{"formula": "methylated amorphous SiO2 (a model of SiOCH), with 2.8 Si-CH3 and 1.4 OH per nm²", "case": "bis(2,4-dimethylpentadienyl)ruthenium adsorbed on a full inhibitor layer of bis(dimethylamino)dimethylsilane (bound by SiMe2(NMe2)2 + H* → SiC4H12N* + C2H7N; 0.7 per nm²), 1.45 nm² cell, gas at 10 Pa", "xc": "transition-state theory on rev-vdW-DF2//r2SCAN+rVV10", "remark": "not checked against measurements; one patch of a glass that a learned potential made; the slab may have a lower form; with estimated vibrations", "common logarithm of the fraction of sites occupied by the intact molecule at equilibrium at 250 °C, disregarding reactions": -9.6}
{"formula": "amorphous InGaZnO4 of low density (5.53 g/cm³)", "case": "Ga atom (bonded to 4 O; 3.78 Å from the defect) at an O vacancy (charge 0; the missing O was bonded to 1 Ga and 2 Zn; nearest metals Ga at 1.4 Å, Zn at 1.8 Å, Ga at 2.9 Å, Zn at 3.1 Å and Ga at 3.8 Å)", "xc": "r2SCAN meta-GGA", "remark": "such values missed their lab check; a learned potential made the glass", "C_Q (e²qQ/h) of ⁷¹Ga [MHz]": -18.6, "electric field gradient asymmetry parameter": 0.29}
{"formula": "baddeleyite-type HfO2", "case": "Ag replacing Hf, net spin moment: 1 μB for charge +2, 0 μB for charge +1, metastable defect configuration for charge +1", "xc": "DD-r2SCAN", "remark": "the host also self-traps holes; such values missed their lab check", "vertical absorption energy for exciting a valence band electron to the defect at charge +2 [eV]": 1.95}
{"formula": "CH3C(C)CHC(CH3)CO/Ru(0001)", "xc": "rev-vdW-DF2", "remark": "this method missed its lab check", "formation energy relative to CH4(g), H2O(g) and H2(g) [eV]": 4.96}
{"formula": "PH3 on Si(111) terminated by one H atom per surface Si atom", "case": "coverage 0.87 × 10¹⁴ cm⁻², molecular state", "xc": "RPBE-D3//r2SCAN+rVV10", "remark": "not checked against measurements", "adsorption energy, negative when adsorption is favourable [eV]": -0.14}